First-principles data

YHfAl [P4/nmm] by GGA-PBEsol -> mean atomic volume 23.7 Å³ per atom